DFT results

r²SCAN+rVV10 run on AgCuCdSnSe4 (No. 82) finished: bulk modulus = 58 GPa
r2SCAN run on BaY2Si2O7F2 (P-1) finished: bulk modulus = 94 GPa
r2SCAN run on calcite-type VBO3 finished: bulk modulus = 206 GPa
r²SCAN+rVV10 run on CdInAsS (No. 160) finished: bulk modulus = 61 GPa
r2SCAN run on Cu2ZnGeTe3S (No. 8) finished: bulk modulus = 59 GPa
r2SCAN run on Pd4Te (No. 43) finished: bulk modulus = 136 GPa
r2SCAN run on NaAg8Al4 (I4/mmm) finished: bulk modulus = 87 GPa
r²SCAN+rVV10 run on AgCuSe2 (No. 12) finished: bulk modulus = 48 GPa
r2SCAN run on Y2Ir5P2 (No. 166) finished: bulk modulus = 215 GPa
r²SCAN+rVV10 run on HfZrO4 (No. 14) finished: bulk modulus = 224 GPa
r²SCAN+rVV10 run on AgCdInS3 (Cm) finished: bulk modulus = 62 GPa
r2SCAN run on SnSe2 (No. 43) finished: bulk modulus = 11 GPa
r2SCAN run on Cs3Ta(O2)4 (No. 121) finished: bulk modulus = 31 GPa
r2SCAN run on LiTiPd6 (No. 225) finished: bulk modulus = 164 GPa
r2SCAN run on Fe3Co5 (No. 65) finished: bulk modulus = 199 GPa
r²SCAN+rVV10 run on BiCuP2Te6 (No. 148) finished: bulk modulus = 26 GPa